First-principles data

HgInIBr4 (space group C2/m)
functional: r2SCAN+rVV10
formation energy relative to the convex hull: 104 meV atom⁻¹
cohesive energy: 2.20 eV atom⁻¹
ρ: 4.30 g/cm³
heat of formation with spin-orbit effects included: -0.657 eV atom⁻¹

(NH4)4HgBr6 (space group P4/mnc)
functional: r2SCAN+rVV10
EFG tensor eigenvalue Vzz for N: 0.28 ×10²¹ V/m²
(Vxx − Vyy)/Vzz at the N site: 0.88
N quadrupolar coupling magnitude: 0.138 MHz
max. NQR freq. (N): 0.133 MHz

C14H24CuN2O10S4 (space group P-1)
functional: r2SCAN+rVV10
11 component of the elastic stiffness tensor in Voigt notation: 19.0 GPa
12 component of the elastic stiffness tensor in Voigt notation: 12.8 GPa
13 component of the elastic stiffness tensor in Voigt notation: 15.5 GPa
22 component of the elastic stiffness tensor in Voigt notation: 36.4 GPa
23 component of the elastic stiffness tensor in Voigt notation: 13.6 GPa
33 component of the elastic stiffness tensor in Voigt notation: 25.5 GPa

ScOsH5 (space group Cmcm)
functional: r²SCAN
per-atom electron population of the occupied Sc(3d) states: 1.6
occupied Sc 3d band centre relative to the VBM: -3.24 eV
per-atom electron population of the occupied Os(5d) states: 7.2
occupied Os 5d band centre relative to the VBM: -2.58 eV
per-atom electron population of the occupied H(1s) states: 1.2
occupied H 1s band centre relative to the VBM: -5.14 eV